Q: What does hybrid DFT (HSE06) give for a complex of Sc at the Si position and vanadium at the Si position in 4H-SiC (lowest-energy configuration for each charge state) (remark: not checked against measurements)?
A: The relaxation volume (charge -1, Fermi level at the valence band top) is 13.5 Å³, the relaxation volume (charge -1, Fermi level at the conduction band bottom) is 13.1 Å³, the slope of the formation energy with tensile biaxial strain in the (001) plane (charge -1, Fermi level at the valence band top) is -370 meV/%, the slope of the formation energy with tensile strain under uniaxial stress along [100] (charge -1, Fermi level at the valence band top, minimum over orientations) is -167 meV/% and the slope of the formation energy with tensile strain under uniaxial stress along [100] (charge -1, Fermi level at the valence band top, maximum over orientations) is -117 meV/%.